First-principles data

Task: estimate the DFT-r2SCAN result for a neutral Y monovacancy (V_Y) in orthorhombic yttrium orthoaluminate (space group Imma) (40-atom supercell, referenced to the pure elements).
Answer: E_f 13.57 eV

Task: estimate the DFT-r2SCAN result for a neutral Sn monovacancy (V_Sn) (site 2 of 4) in trigonal Sn4Ge7Si (space group P3m1) (36-atom supercell, referenced to the pure elements).
Answer: E_f 2.35 eV

Task: estimate the MACE-MPA-0 (machine-learned potential) result for orthorhombic ordered Mg0.5Zn0.5O (space group Cmmm).
Answer: GH 29.01 GPa, modulus of elasticity (Hill average) 79.65 GPa, Poisson's ratio from the Hill-averaged bulk and shear moduli 0.373, polycrystalline longitudinal sound velocity 6.024 km/s, isotropic aggregate VS 2.713 km/s and elastic-constant Debye temperature TD 389.2 K

Q: What does DFT-PBEsol give for monoclinic Si4Ge2CSn (space group Pm)?
A: The formation energy is 0.25 eV per atom.

Q: What does r²SCAN+D3(BJ) give for Nb2SSe3 (space group P3m1) (remark: doubtful)?
A: The DOS within ~0.4 eV of EF is 0.686 states/eV per atom.

Task: estimate the DFT-PBEsol result for Co3Se4 (space group C2/m).
Answer: DOS within ~0.2 eV of EF 0.794 states/eV per atom, spin polarization near the Fermi level -10.47 % and max. atomic spin moment ms 0.186 μ_B

Q: What does DFT-r2SCAN give for tetragonal ordered Ta0.75Nb0.25C (space group I4/mmm)?
A: The a-axis lattice constant is 4.467 angstrom and the c-axis lattice parameter is 8.956 angstrom.

Task: estimate the MACE-MPA-0 (machine-learned potential) result for the (11-20) face of rhombohedral LiCdO2 (space group R-3m) (film thickness 8.0 Å).
Answer: surface energy per unit area 0.78 J/m²

Task: estimate the DFT-PBEsol result for the (10-11) face of rhombohedral GaAlO3 (space group R-3) (film thickness 16.1 Å).
Answer: mean distance to the closest neighbouring atom 1.849 angstrom, film thickness measured between the outermost atomic centers 15.90 angstrom and shortest interatomic distance d_min 1.752 angstrom

Q: What does PBE+D3 give for the (11-20) surface of CuPt-ordered InAlP2 (space group R3m) (8.1 Å film)?
A: The valence band maximum below the vacuum level is 5.44 eV.

Q: What does DFT-HSE06 give for Cd at the In position (Cd_In) in tetragonal ordered Sc0.25In0.5Al0.25N (space group P-42m) (6.25% Cd-doped)?
A: The computed largest gap near EF is 1.563 eV, the computed highest occupied to lowest unoccupied eigenvalue gap is 0.474 eV, the total magnetization of the cell is 1 μ_B and the max. atomic spin moment ms is 0.155 μ_B.

Q: What does DFT-PBE give for the (110) face of tetragonal Nb4TiN5 (space group I4/mmm) (film thickness 6.6 Å)?
A: The DOS within ~0.2 eV of EF is 0.611 states/eV per atom.

Q: What does DFT-PBE give for Nb at the Mo position (Nb_Mo) in orthorhombic MoReS2Te2 (space group Imm2) (site fraction 1/4)?
A: The DOS within ~0.4 eV of EF is 0.471 states/eV per atom.

Task: estimate the HSE06@PBE result for the (11-20) face of trigonal Cd2PI (space group P3m1) (film thickness 8.7 Å).
Answer: computed minimum vertical band gap 2.107 eV

Q: What does rev-vdW-DF2 give for hexagonal boron nitride (space group P-6m2) (with -3% equibiaxial strain applied parallel to (0001))?
A: The a-axis lattice constant is 2.435 angstrom and the c-axis lattice parameter is 6.464 angstrom.
Experimentally, unstrained BN (α-BN, graphite type, P-6m2) has a = 2.504, c = 6.674 Å.

Q: What does DFT (LDA) give for a 2D form of orthorhombic ordered GeS0.5Se0.5 (space group Pmc2_1) (2 ML) (remark: doubtful)?
A: The electron affinity (EA) is 3.69 eV.

Q: What does PET-OMat-S (machine-learned potential) give for the (110) surface of CoCuAl2 (space group P4/mmm) (4.0 Å film)?
A: The surface energy per unit area is 1.60 J/m².

Q: What does optB88-vdW give for the (10-10) face of trigonal Pd3CuSn4 (space group P-3m1) (film thickness 3.6 Å) (remark: doubtful)?
A: The DOS within ~0.2 eV of EF is 0.493 states/eV per atom.

Q: What does PET-OMAD-S+D3(BJ) (machine-learned potential) give for monoclinic ordered YSc1.5In0.5N3 (space group Cm)?
A: The volume is 12.1 A^3/atom.

Q: What does DFT (LDA) give for a neutral W-on-Ta antisite in TaWS4 (space group P-6m2) (24-atom cell)?
A: The DOS within ~0.4 eV of EF is 0.274 states/eV per atom.

Task: estimate the DFT-r2SCAN result for a 2D form of rhombohedral MoSTe (space group R3m) (2 ML) (remark: doubtful).
Answer: valence band maximum below the vacuum level 6.05 eV

Task: estimate the DFT-PBE result for Sb at the Sn position (Sb_Sn) in rhombohedral ordered MgSn0.5Ge0.5O3 (space group R3) (site fraction 1/4).
Answer: substitution energy 1.51 eV

Task: estimate the DFT-HSE06 result for W2MoSi6 (space group C222).
Answer: computed E_gap 0.36 eV

Task: estimate the PET-OMAD-S (machine-learned potential) result for orthorhombic Ta2NbCN2 (space group Amm2).
Answer: GH 162.1 GPa and modulus of elasticity (Hill average) 409.3 GPa

Q: What does DFT-PBEsol give for the (100) face of tetragonal LaFeSi (space group P4/nmm) (film thickness 4.0 Å) (remark: doubtful)?
A: The surface energy per unit area is 1.49 J/m².

Q: What does DFT (LDA) give for orthorhombic Li3PSe2S2 (space group Fmm2)?
A: The nearest-neighbor distance averaged over Se atoms is 2.198 angstrom.

Q: What does PBEsol+D3(BJ) give for a sheet of CdMgCl4 (space group C2/m) (3 layers) (remark: doubtful)?
A: The direction-averaged hole mass mh (harmonic mean) is 1.905 m0.

Q: What does HSE06@PBE give for the (11-20) face of β-sodium disulfide (film thickness 6.8 Å)?
A: The valence band maximum below the vacuum level is 4.83 eV.

Q: What does DFT-PBEsol give for orthorhombic Ni6CuIn3Au2 (space group Pmm2)?
A: The density is 10.20 g/cm3, the mean distance to the closest neighbouring atom is 2.489 angstrom, the a-axis lattice constant is 4.271 angstrom, the cell parameter along the b axis is 5.041 angstrom, the c-axis lattice parameter is 8.728 angstrom and the mean interatomic distance between indium and its 6 nearest neighbouring atoms is 2.604 angstrom.

Q: What does DFT-PBE give for hexagonal NbSnS2 (space group P6_3/mmc)?
A: The DOS within ~0.4 eV of EF is 0.349 states/eV per atom.

Task: estimate the DFT (LDA) result for the (100) surface of CoNiB2 (space group Pmn21) (8.9 Å film) (remark: doubtful: it includes the strain energy of another functional's geometry).
Answer: surface energy per unit area 3.34 J/m²

Q: What does DFT-HSE06 give for S at the Br position (S_Br) in cubic antiperovskite trisodium oxybromide (site fraction 1/8)?
A: The computed largest gap near EF is 2.844 eV, the computed highest occupied to lowest unoccupied eigenvalue gap is 0.325 eV, the total magnetization of the cell is 1 μ_B and the max. atomic spin moment ms is 0.210 μ_B.